DFT results

6-atom nickel cluster on the bare (001) face of β-Mo<sub>2</sub>N, lowest in energy among the heaped or upright isomers
functional: PBEsol
shortest Ni-Ni distance in the cluster: 2.21 angstrom
nearest-neighbor distance to a surface N atom: 1.84 angstrom
net atomic charge summed over the cluster, Bader method: -0.60 e
Hirshfeld-partitioned net spin moment on the supported cluster: 0.9 Bohr magnetons
adhesion energy relative to the free cluster frozen in its supported geometry (positive = bound): 13.44 eV